Computed values

Within PBEsol on HSE06 geometries, the C-Mg pair (C_O–Mg_Hf) in monoclinic hafnium oxide (charge -1, spin 1/2, on the O site with 3 Hf at a mean 2.08 Å, about C1 symmetry, nucleus: Hf with 6 O at 1.98 to 2.32 Å and 1 C at 2.47 Å, 2.47 Å from the atom with the most spin) (remark: this charge is never the stable one; the isotropic part lacks core polarization) is found to have a Hf-177 isotropic HFCC of 58.3 MHz and an axial part (A∥ − A_iso)/2 of the ¹⁷⁷Hf hyperfine tensor of 4.92 MHz.